First-principles data

At the r2SCAN ΔSCF on HSE06 geometries level, an added As atom (bonded to 3 O at 1.75 to 1.83 Å; 4.7 Å into the amorphous SiO2 from the interface at the Si face (0001) of 4H-SiC) at a Si dangling bond (backed by three O) with As in place of the Si (charge 0; 4.7 Å into the amorphous SiO2 from the interface at the Si face (0001) of 4H-SiC) in a stack of SiO2/4H-SiC (polar faces) (remark: atoms' shifts narrowly missed their lab check; one small model of the interface) shows a difference of the As 3d binding energy from that of gaseous AsH3 (the solid's counted from the valence band maximum of 4H-SiC, and the gas's from the vacuum level) of -5.56 eV.